First-principles data

According to r2SCAN meta-GGA, Ba2Pd6SiAs in R-3m has an elastic constant C11 of 140 GPa, an elastic constant C12 of 74.3 GPa, an elastic constant C13 of 72.2 GPa, an elastic constant C33 of 129 GPa, an elastic constant C44 of 21.0 GPa and an elastic constant C14 of -11.7 GPa.
At the r2SCAN meta-GGA level, Y2RuGa3 intermetallic in P6_3/mmc shows an elastic constant C11 of 165 GPa, an elastic constant C12 of 70.7 GPa, an elastic constant C13 of 68.6 GPa, an elastic constant C33 of 228 GPa and an elastic constant C44 of 79.9 GPa.
According to r2SCAN+rVV10, HgIn4Te2Se in P2/m has an elastic constant C11 of 64.2 GPa, an elastic constant C12 of 32.7 GPa, an elastic constant C13 of 39.3 GPa, an elastic constant C22 of 59.0 GPa, an elastic constant C23 of 40.7 GPa and an elastic constant C33 of 63.4 GPa.
At the r2SCAN meta-GGA level, LaRh2Zn2B (lanthanum rhodium zinc boride) in P4/mmm shows an elastic constant C11 of 305 GPa, an elastic constant C12 of 81.5 GPa, an elastic constant C13 of 61.6 GPa, an elastic constant C33 of 208 GPa, an elastic constant C44 of 62.9 GPa and an elastic constant C66 of 87.2 GPa.
According to r2SCAN meta-GGA, Sr3CaHf4O12 in Pm has an elastic constant C11 of 283 GPa, an elastic constant C12 of 99.2 GPa, an elastic constant C13 of 118 GPa, an elastic constant C22 of 305 GPa, an elastic constant C23 of 95.3 GPa and an elastic constant C33 of 290 GPa.
At the r2SCAN+rVV10 level, C25H28O4 in P1 shows an elastic constant C11 of 17.9 GPa, an elastic constant C12 of 10.8 GPa, an elastic constant C13 of 8.7 GPa, an elastic constant C22 of 28.0 GPa, an elastic constant C23 of 5.6 GPa and an elastic constant C33 of 27.1 GPa.
At the r2SCAN meta-GGA level, LaCuSe2 (lanthanum copper selenide) in P2_1/c shows an elastic constant C44 of 37.3 GPa, an elastic constant C55 of 29.1 GPa, an elastic constant C66 of 42.1 GPa, an elastic constant C15 of 3.5 GPa, an elastic constant C25 of -2.9 GPa and an elastic constant C35 of -1.9 GPa.
At the r2SCAN meta-GGA level, Y2Au2Sn intermetallic in P4_2/mnm shows an elastic constant C11 of 129 GPa, an elastic constant C12 of 78.3 GPa, an elastic constant C13 of 64.2 GPa, an elastic constant C33 of 108 GPa, an elastic constant C44 of 46.3 GPa and an elastic constant C66 of 43.1 GPa.
According to r2SCAN+rVV10, C16H11AgF2N3O2P in P-1 has an elastic constant C45 of 10.8 GPa, an elastic constant C46 of -2.6 GPa and an elastic constant C56 of -3.8 GPa.
At the r2SCAN meta-GGA level, Ti3Ru4Zn intermetallic in R-3m shows an elastic constant C11 of 352 GPa, an elastic constant C12 of 162 GPa, an elastic constant C13 of 160 GPa, an elastic constant C33 of 345 GPa, an elastic constant C44 of 100 GPa and an elastic constant C14 of 7.4 GPa.
According to r2SCAN meta-GGA, Tl2Pt(CN)4 in P2_1/c has an elastic constant C46 of -1.2 GPa.
According to r2SCAN meta-GGA, CaLa8Rh4 intermetallic in C2/m has an elastic constant C46 of 2.4 GPa.
At the r2SCAN meta-GGA level, Y7PtS5 (yttrium platinum sulfide) in Cmcm shows an elastic constant C44 of 38.5 GPa, an elastic constant C55 of 47.9 GPa and an elastic constant C66 of 69.9 GPa.
At the r2SCAN meta-GGA level, CoNi2RhIr intermetallic in P2_1/m shows an elastic constant C44 of 151 GPa, an elastic constant C55 of 117 GPa, an elastic constant C66 of 160 GPa, an elastic constant C15 of -53.6 GPa, an elastic constant C25 of 17.5 GPa and an elastic constant C35 of 36.2 GPa.
At the r2SCAN meta-GGA level, dellaite (Ca6Si3O11(OH)2) shows an elastic constant C11 of 169 GPa, an elastic constant C12 of 46.5 GPa, an elastic constant C13 of 67.5 GPa, an elastic constant C22 of 154 GPa, an elastic constant C23 of 59.1 GPa and an elastic constant C33 of 174 GPa.
At the r2SCAN meta-GGA level, SrZn2Ga5 intermetallic in Immm shows an elastic constant C44 of 32.2 GPa, an elastic constant C55 of 28.2 GPa and an elastic constant C66 of 26.0 GPa.